Computed values

V_O near the amorphous-Al2O3/ZnO(11-20) interface, 3.9 Å into the ZnO from interface 2, at a site bonded to 4 Zn
functional: HISS
remark: one site in one model; a metastable level in HSE06; the same calculation in HSE06 missed its lab check
thermodynamic charge-state transition energy (+2/+1) from the valence band top of ZnO: 2.55 eV
thermodynamic charge-state transition energy (+1/0) from the valence band top of ZnO: 2.06 eV